DFT results

AgGaSnO$_{2}$ (P2/m)
functional: r2SCAN+rVV10
formation energy from the elements: -1.27 eV atom⁻¹

InHfPSe6 (P21/c)
functional: r2SCAN+rVV10
magnetization M: 0.00 μ_B/atom

YCoHfN$_{3}$ (C2/m)
functional: r2SCAN
magnetization M: 0.50 μ_B/atom

Ba$_{2}$Fe$_{2}$O$_{5}$ (Ama2)
functional: r2SCAN
crystal density: 5.78 g/cm³
cohesive energy E$_{c}$: 5.39 eV atom⁻¹

Fe$_{3}$C$_{4}$H$_{6}$S$_{3}$ (C2/m)
functional: PBEsol
magnetization M: 0.00 μ_B/atom

Bi$_{2}$CoO$_{4}$ (Fddd)
functional: r2SCAN
maximum magnetic moment on an individual atom: 2.39 Bohr magnetons
magnetisation μ$_{0M}$: 0.00 T
lowest energy among non-FM spin configurations, referenced to FM: -7 meV per magnetic atom

YC (Pna2$_{1}$)
functional: r2SCAN+rVV10
formation energy from the elements: -0.45 eV atom⁻¹

ScW (P4/nmm)
functional: r2SCAN
crystal density: 9.35 g/cm³
E$_{hull}$ (compound itself excluded from the hull): 60 meV per atom
cohesive energy E$_{c}$: 5.94 eV atom⁻¹
density of states at the Fermi level: 0.62 per eV per atom

Bi$_{2}$O$_{3}$ (Pnma)
functional: r2SCAN
crystal density: 10.10 g/cm³
E$_{hull}$ (compound itself excluded from the hull): 110 meV per atom
cohesive energy E$_{c}$: 3.79 eV atom⁻¹
expt.: Bi2O3 (monoclinic, P21/c): cohesive energy 3.573 eV per atom (0 K); Bi2O3 (phase not stated): density 9.044 g/cm³ (from fused basic nitrate)

KSr$_{2}$Ni$_{2}$O$_{6}$ (P1)
functional: r2SCAN+U
bulk modulus K: 105 GPa

FeCuAsI (C2/m)
functional: r2SCAN+rVV10
formation energy from the elements: 0.00 eV atom⁻¹

HfWO$_{5}$ (P-1)
functional: HSE06+D3
calculated E$_{g}$: 4.51 eV

Al$_{2}$Sb$_{3}$F$_{15}$ (P31m)
functional: r2SCAN
formation energy from the elements: -2.98 eV atom⁻¹

YMnTe3 (C2/m)
functional: r2SCAN+rVV10
cell volume per atom: 28.2 Å^3/atom

Ba$_{3}$Sn$_{3}$Bi$_{4}$ (P2/m)
functional: r2SCAN
formation energy from the elements: -0.67 eV atom⁻¹

CuMoO$_{3}$ (P-1)
functional: r2SCAN
formation energy from the elements: -1.57 eV atom⁻¹

LaBiRuO$_{5}$ (Pbcn)
functional: r2SCAN+rVV10
cell volume per atom: 13.0 Å^3/atom

MnPdGa (P6$_{3}$/mmc)
functional: r2SCAN
E(lowest collinear) − E(spin spiral): 0.0 meV per magnetic atom
magnitude of the spin-spiral wave vector q: 0 ° per nm
canting angle from collinear alignment of the spin spiral's closest spins that rotate relative to each other: 0.00 °
fractional lowering of the spin-twist energy by competing exchange: 40 %

Hg$_{2}$GeBi$_{4}$ (Pm)
functional: r2SCAN+rVV10
magnetization M: 0.00 μ_B/atom

K2Pt3TiI6Cl6 (C2/m)
functional: HSE06
calculated smallest valence-to-conduction band separation at the same k-point: 1.36 eV
calculated band gap including spin-orbit coupling: 1.27 eV

TaFeB (P-62m), double counting: fixed, bands: pbesol, kelvin: 600
functional: PBEsol+DMFT at 600 K with a fixed double counting
proportion of states on the magnetic ions at the poorer edge of the DMFT band gap, defined as 0 if the gap is absent or set by a broad band: 0.00 %

BaYCuFeO5 (P4/nmm), (112) surface
functional: r2SCAN+U
surface formation energy: 1.02 J m⁻²

HfNi$_{2}$N (P2$_{1}$/c)
functional: r2SCAN
cell volume per atom: 11.3 Å^3/atom

NiPdO$_{3}$ (R-3)
functional: r2SCAN+U
crystal density: 6.86 g/cm³
E$_{hull}$ (compound itself excluded from the hull): -25 meV per atom